Computed values

We ran r2SCAN on substitutional Ru on the Hf site at the coherent (111) twin boundary with the mirror plane on the cation layer in HfN [Fm-3m] (remark: not checked against measurements; the reference site may not be converged; a lower structure may be missing) and found that its E_seg at the site nearest the fault plane, negative for binding is -0.068 eV and its change in fault energy per 1% of sites, estimated for a dilute random solid solution is 17.2 mJ/m².